Calculated properties

- RaPbSe2 (radium lead selenide) (R-3m): HSE06 hybrid DFT mean atomic volume 34.4 A^3/atom